- hydroxylated α-cristobalite SiO2(101) with 4.9 single silanols per nm², reaction O-SiMe3* + Sn(NMe2)4 → O-Sn(NMe2)3* + SiMe3(NMe2) (inhibitor's displacement; following O-H* + SiMe3(NMe2) → O-SiMe3* + HNMe2; the grafted Si is bonded to one O of the surface), 1.63 nm² cell: r2SCAN+rVV10 (remark: not checked against measurements) adsorption energy before reaction (negative if bound) -1.32 eV, reaction energy (from the separated reactants to the separated products) -0.41 eV, reaction energy (from the separated reactants to the separated products, at the best site found) -0.49 eV, reaction energy (from the separated reactants to the adsorbed products, before desorption) -0.27 eV
- gaseous RuF2Cl2, name: dichlorodifluororuthenium: CCSD(T)//ωB97X-D3(BJ) (remark: not checked against measurements; a ground state's spin is unsure) vertical ionization energy 10.34 eV, adiabatic ionization energy 10.19 eV, vertical electron affinity 3.27 eV, adiabatic electron affinity 4.67 eV
- SiH3SiH2SiH2* → SiH2SiH2* + SiH3* reaction on silicon-terminated MnP-type RhSi(011) (axes b < a < c): harmonic transition-state theory on rev-vdW-DF2 (remark: this method missed its lab check on barriers) log10 of the forward rate constant in s⁻¹ (200 °C) 6.8, log10 of the forward rate constant in s⁻¹ (300 °C) 7.9, log10 of the forward rate constant in s⁻¹ (400 °C) 8.7, log10 of the backward rate constant in s⁻¹ (300 °C, per site at unit coverages) -0.1
- monoclinic (P21/c) ZrO2 with Cd on 6.25% of the cation sites and compensating vacancies on 3.12% of the O sites, stress-free, one quasi-random Zr30Cd2O62 cell: HSE06 on r2SCAN+rVV10 geometries (remark: not checked against measurements) energy relative to the polar Pca21 phase -55.8 meV per formula unit
- gaseous ZnCl2(C2H4): PBE0-D3(BJ) Zn-Cl distance (centre to ligand) 2.105 Å, shortest Zn-C distance (centre to ligand) 2.581 Å, longest Zn-C distance (centre to ligand) 2.585 Å, intrinsic atomic orbital charge on the central Zn 1.36 e, Bader charge on the central Zn 1.10 e
- zinc blende GaN doped with 16.7% Yb on the cation sites, stress-free, one quasi-random Ga40Yb8N48 cell: HSE06 on r2SCAN+rVV10 geometries (remark: this method missed its lab check; 4f levels left out) computed band gap (counting any defect levels) 3.16 eV
- monoclinic hafnium oxide, oxygen–hydrogen complex (O_{i}–H_{i}), in its lowest form at each charge: hybrid DFT (HSE06) (remark: the pair may not be bound; the supercell may bias an open shell's anisotropy; not checked against measurements) lowest principal value of the elastic dipole (positive if it expands the crystal) (charge +2, Fermi level at the valence band top) 1.1 eV, middle principal value of the elastic dipole (positive if it expands the crystal) (charge +2, Fermi level at the valence band top) 15.1 eV, highest principal value of the elastic dipole (positive if it expands the crystal) (charge +2, Fermi level at the valence band top) 20.0 eV
- gaseous CoCl(CO)3, name: tricarbonylchlorocobalt: PBE0-D3(BJ)//ωB97X-D3(BJ) (remark: not checked against measurements; the double hybrid and the other functionals disagree; a ground state's spin is unsure) vertical electron affinity 1.30 eV
- gaseous InMe2(NCO): PBE0-D3(BJ) In-C distance (centre to ligand) 2.130 Å, In-N distance (centre to ligand) 2.075 Å, intrinsic atomic orbital charge on the central In 1.11 e, Bader charge on the central In 1.39 e
- 2H-WSe2 (P63/mmc), H on Se's site: DD-RSH-CAM (remark: this method missed its lab check on levels) emission width at 300 K (hole capture at charge -1) 0.16 eV
- amorphous InGaZnO4 with a low mass density of 5.53 g cm⁻³, Zn atom (bonded to 4 O; to 5 O without the defect; 3.35 Å from the defect) at interstitial H (charge -1; as a hydroxyl; nearest metals Ga at 2.2 Å, Zn at 2.4 Å, In at 2.7 Å, Ga at 2.8 Å and Zn at 2.9 Å): DFT (r2SCAN) (remark: such values missed their lab check; a learned potential made the glass; metals trap two of the electrons, and in HSE06 such forms are almost never as stable as charge +1; includes a lasting rearrangement of the glass) quadrupole coupling C_Q of ⁶⁷Zn 12.6 MHz, field-gradient asymmetry η 0.38
- As + Tl system (two neutral atoms in free space), lowest electronic state found, head-on collision, by centre-of-mass energy: scalar-relativistic CCSD(T) (remark: not checked against measurements) distance of closest approach (at 300 eV) 0.939 Å
- GaP (gallium phosphide), tungsten on the gallium site, net spin 2 μB at charge +1 and 1 μB at charge 0: DD-r2SCAN (remark: such values missed their lab check) vertical emission energy if radiative (electron capture at charge +1) 1.15 eV, vertical photoionization energy (electron release from charge 0) 1.32 eV, vertical emission energy if radiative (hole capture at charge 0) 1.03 eV, vertical photoionization energy (hole release from charge +1) 1.21 eV
- the gas-phase dissociation WF5(SH)⁺ → WF4(SH) + F⁺: ωB97M-V//ωB97X-D3(BJ) (remark: not checked against measurements) dissociation energy at 0 K 11.51 eV
- acid-promoted hydrolysis of the Zr–N linkage in Zr(OH)3-NH2, a molecular model of surface-oxidised zirconium nitride, by H3O⁺ in the aqueous phase, 3 further explicit waters, etchant at 1 mol/L, hydrolysis: LC-ωPBE-D3(BJ)/SMD//B3LYP-D4 (remark: this method missed its lab check; the change with temperature is unreliable; the metal has fewer neighbors than in many solids, so may react far more easily than its film; the metal may hold too few waters; ωB97M-V's barriers on metals are below measured ones) log10 of the Eyring rate per bond in s⁻¹ (80 °C, 1 mol/L of etchant) 4.7, log10 of the Eyring rate per bond in s⁻¹ (160 °C, 1 mol/L of etchant) 6.2
- CO2 adsorbed on Ru(10-15) precovered with 8.9 O per nm², 1.35 nm² cell: optB88-vdW//rev-vdW-DF2 (remark: the same calculation in rev-vdW-DF2 missed its lab check on clean surfaces; the search may have missed a lower arrangement of the layer; it binds differently on the clean surface) change in adsorption energy from the clean surface (positive if weaker) 0.71 eV